* Al(CH3)3 adsorbed on the bare Pt(111) surface, molecular adsorption, coverage 0.94 nm⁻²: r²SCAN+rVV10 (remark: at best metastable, as a reacted form is lower in r2SCAN+rVV10) shortest C_ads–Pt_surf bond distance 2.08 Å, largest change in aluminum-carbon bond length on adsorption 0.153 Å, largest change in carbon-hydrogen bond length on adsorption 0.024 Å